Computed values

Q: What does PET-OMat-S (machine-learned potential) give for NpYSb2(110) (P4/mmm) (slab thickness = 6.1 Å)?
A: The surface energy is 0.55 J/m2.

Q: What does GGA-PBEsol give for TaTiC2(10-10) (P-3m1) (slab thickness = 6.3 Å)?
A: The surface energy is 4.11 J/m2.

Task: estimate the HSE06 result for Al2GaP3(010) (Cmc21) (slab thickness = 10.0 Å).
Answer: surface energy 0.87 J/m2

Q: What does HISS give for AlAg4La5(101) (P4/mmm) (slab thickness = 11.0 Å) (remark: doubtful: it includes the strain energy of another functional's geometry)?
A: The surface energy is 1.04 J/m2.

Task: estimate the GGA-PBEsol result for B2 TlLa(110) (slab thickness = 8.3 Å).
Answer: surface energy 0.86 J/m2

Task: estimate the HISS result for InAg2Au(100) (I-4m2) (slab thickness = 6.3 Å) (remark: doubtful: it includes the strain energy of another functional's geometry).
Answer: surface energy 0.89 J/m2

Task: estimate the PBEsol+SOC result for the (001) surface of FeTi2O5 (Cmcm) (5.0 Å film) (remark: doubtful: it includes the strain energy of another functional's geometry).
Answer: surface energy 1.30 J/m2

Task: estimate the HSEsol result for Y2S2Se(010) (Immm) (slab thickness = 10.7 Å) (remark: doubtful: it includes the strain energy of another functional's geometry).
Answer: surface energy 0.48 J/m2